Computed values

r2SCAN+rVV10 run on initially bare tetragonal SrTiO3(001), SrO-ended, after replacing 0.8 O per nm² by S, cell area 1.21 nm² finished: mean Bader charge before the modification (surface Ti bonded to 1 S of the added atoms) = 2.32 e, mean Bader charge after the modification (surface Ti bonded to 1 S of the added atoms) = 2.27 e, mean length of the intact back bonds to O before the modification (surface Ti bonded to 1 S of the added atoms) = 1.957 Å, mean length of the intact back bonds to O after the modification (surface Ti bonded to 1 S of the added atoms) = 1.913 Å
r2SCAN+rVV10 run on 4H-SiC(000-1) with one H per top C atom, after an uptake of 1.0 O nm⁻², cell area 0.98 nm² (remark: a rebuilt layer, which a real surface needn't reach; on the hexagonally stacked one of this polytype's two terraces) finished: mean Bader charge before the modification (surface Si bonded to 1 O of the added atoms) = 2.91 e, mean Bader charge after the modification (surface Si bonded to 1 O of the added atoms) = 2.95 e, mean length of the intact back bonds to C before the modification (surface Si bonded to 1 O of the added atoms) = 1.879 Å, mean length of the intact back bonds to C after the modification (surface Si bonded to 1 O of the added atoms) = 1.852 Å